DFT results

- single interstitial Rh atom in a-Ga2O3, for q = +1, averaged over cells with only the lowest-energy site of each counted: r2SCAN (remark: a learned potential made the glass) q_Bader(Rh) 0.56 e, total spin moment of the cell 0.0 Bohr magnetons
- iridium oxide (P42/mnm), Rh_{i} migration: r2SCAN QTAIM charge of Rh in the ground-state configuration 0.89 e, magnetic moment of the rhodium atom in the minimum-energy configuration 0 Bohr magnetons, ground-state relaxation volume 13.6 Å3, minimum Rh-O distance in the ground state 2.03 Å, minimum Rh-Ir distance in the ground state 2.49 Å
- single interstitial Rh atom in a-Ta2O5, for q = +2, averaged over cells with only the lowest-energy site of each counted: r2SCAN (remark: a learned potential made the glass) q_Bader(Rh) 1.09 e, total spin moment of the cell 1 Bohr magnetons
- titanium monosilicide (Pnma), Rh_{i} migration, lattice constants b < c < a: r2SCAN net Bader charge of the Rh atom in the transition state -1.55 e, magnetic moment of Rh at the transition state 0 Bohr magnetons, V_rel (saddle point) 23.6 Å3, shortest Rh–Ti separation in the transition-state geometry 2.15 Å, shortest Rh–Si separation in the transition-state geometry 2.24 Å
- cobalt disilicide (Fm-3m), Rh_{Co} center: r2SCAN Rh Bader charge -1.72 e, magnetic moment on the Rh atom 0 Bohr magnetons, relaxation volume 6.8 Å3, d_min(Rh-Si) 2.41 Å
- ditantalum nitride (P-31m), Rh_{Ta} center: r2SCAN Rh Bader charge -0.67 e, magnetic moment on the Rh atom 0 Bohr magnetons, relaxation volume 0.0 Å3, d_min(Rh-N) 2.17 Å, d_min(Rh-Ta) 2.67 Å
- W2C (P-31m), Rh on C's site, the lowest of the inequivalent sites: r2SCAN Rh Bader charge -0.99 e, magnetic moment on the Rh atom 0 Bohr magnetons, relaxation volume 13.4 Å3, d_min(Rh-W) 2.32 Å
- dinickel silicide (Pnma), Rh_{Si} center: r2SCAN Rh Bader charge -0.37 e, magnetic moment on the Rh atom 0 Bohr magnetons, relaxation volume 5.1 Å3, d_min(Rh-Ni) 2.43 Å, d_min(Rh-Si) 2.63 Å